Computed values

An ordered monolayer of the phosphonic acid C4H11O3P (R-PO(OH)2 → RPO3H* + ½ H2, R = butyl) on pristine Ti(0001) (packing density 4.49 molecules/nm², 1 per supercell) was studied in r2SCAN+rVV10 on rev-vdW-DF2 geometries (remark: not checked against measurements; r2SCAN+rVV10's magnetism here may be an artefact), where its work function of the uncoated surface equals 4.62 eV. Within rev-vdW-DF2, an ordered monolayer of the carboxylic acid C5H10O2 (R-COOH → RCOO* + ½ H2, R = butyl) on pristine Cu(110) (packing density 5.58 molecules/nm², 1 per supercell) (remark: not checked against measurements) is found to have a work function of the uncoated surface of 4.74 eV. Within r2SCAN+rVV10 on rev-vdW-DF2 geometries, an ordered monolayer of the phosphonic acid C6H2F5O3P (R-PO(OH)2 → RPO3H* + ½ H2, R = pentafluorophenyl) on pristine Ir(111) (packing density 3.14 molecules/nm², 2 per supercell) (remark: not checked against measurements) is found to have a work function of the uncoated surface of 5.64 eV. Within BEEF-vdW on rev-vdW-DF2 geometries, an ordered monolayer of the sulfonic acid C18H38O3S (R-SO3H → RSO3* + ½ H2, R = octadecyl) on bare Al(111) (4.84 molecules per nm², 1 per cell) (remark: not checked against measurements) is found to have a work function of the uncoated surface of 4.32 eV. Within r2SCAN+rVV10 on rev-vdW-DF2 geometries, an ordered monolayer of the phosphonic acid C12H27O3P (R-PO(OH)2 → RPO3* + H2, R = dodecyl) on uncoated NiAl(110) substrate (packing density 3.46 molecules/nm², 2 per supercell) (remark: not checked against measurements) is found to have a work function of the uncoated surface of 4.87 eV. Within optB88-vdW on rev-vdW-DF2 geometries, an ordered monolayer of the carboxylic acid C5H10O2 (R-COOH → RCOO* + ½ H2, R = butyl) on pristine Rh(111) (packing density 4.02 molecules/nm², 1 per supercell) (remark: not checked against measurements; noisy by about 0.05 eV) is found to have a work function of the uncoated surface of 5.46 eV.